HSE06 predicts that a P dopant on an O site (P$_{O}$) in YAG (yttrium aluminum garnet) (space group Ia-3d, #230) (remark: a further charge may be stable; not checked against measurements) has a maximum stable charge state of 5 e and a q$_{min}$ (lowest stable charge state) of -1 e.
HSE06 on r2SCAN geometries predicts that beta-Ga$_{2}$O$_{3}$ (C2/m) containing 1.6×10²¹ lanthanum atoms per cubic centimeter in place of 4.17% of its gallium atoms (periodic array of neutral dopants, site beside 6 O, at the undoped r2SCAN lattice, site symmetry m, no spin-orbit coupling) (remark: not checked against measurements) has a M$_{rms}$·V$_{cell}$ for dopant scattering of electrons (q = 0.67 Å⁻¹, states 1.21 eV from E$_{c}$) of 43 eV Å³.
transition-state theory on PBE0-D3(BJ) predicts that the gas-phase reaction Zr(NMe2)3(OMe) → ZrH(NMe2)3 + HCHO (remark: not checked against measurements; the saddle lies below the separated products) has a common logarithm of the unimolecular rate coefficient in the high-pressure limit (s⁻¹), 200 °C of -13.9, a common logarithm of the unimolecular rate coefficient in the high-pressure limit (s⁻¹), 300 °C of -9.1 and a common logarithm of the unimolecular rate coefficient in the high-pressure limit (s⁻¹), 400 °C of -5.7.
r2SCAN gives an O atom (bonded to 2 Ga and 1 Zn at 1.88 to 1.94 Å) in glassy InGaZnO$_{4}$ (defect-free, quenched sample 3) (remark: such values missed their lab check; a learned potential made the glass) a nuclear quadrupole coupling constant C_Q of ¹⁷O of 5.26 MHz and an EFG tensor asymmetry of 0.49.